When the C_Si point defect near the interface of SiO<sub>2</sub> on Si<sub>3</sub>N<sub>4</sub> (a-SiO<sub>2</sub> side, 1.8 Å from interface 2, local coordination 1 N + 3 O) is calculated with HSE06 (remark: one site in one model; includes a wider rearrangement of the stack; its depth differs with its charge; this method missed its lab check), the Fermi level above the amorphous Si<sub>3</sub>N<sub>4</sub> VBM at which charge states 0 and -2 have equal formation energy is 4.21 eV, the separation between the amorphous Si<sub>3</sub>N<sub>4</sub> conduction-band edge and the 0/-2 trap level, E<sub>C</sub> − E<sub>t</sub> is 0.23 eV, the Fermi level above the amorphous SiO<sub>2</sub> VBM at which charge states 0 and -2 have equal formation energy is 6.55 eV and the separation between the amorphous SiO<sub>2</sub> conduction-band edge and the 0/-2 trap level, E<sub>C</sub> − E<sub>t</sub> is 0.92 eV.